First-principles data

* MgScZn3 in Cmcm, (001) surface, 4.3 Å film: r2SCAN+rVV10 WF 4.08 eV